Computed values

formula  space group  system  functional  average DOS within approximately ±0.2 eV of the Fermi level [states/eV per atom]  spin polarization around the Fermi energy [%]  largest local spin magnetic moment μ_spin [μ_B]  E(ε) − E(0) [meV per atom]  average in-plane normal stress (+ tensile, − compressive) [GPa]
U3RuRh2Sn3  #174  (0001) in-plane biaxial strain of +0.5%  PBEsol  1.857  86.57  1.842  0.541  0.782